Simulation summary

- HfMoZr2S8 [No. 12]: PBE ρ 4.412 g cm⁻³, mean distance to the closest neighbouring atom 2.501 Å, lattice constant a 12.17 Å, unit cell dimension b 7.396 Å, c lattice constant 7.108 Å, interaxial angle β in the conventional cell 122.9 deg
- ordered AlSe0.5S0.5, 2D slab: PBEsol (remark: doubtful) electron affinity (EA) 3.63 eV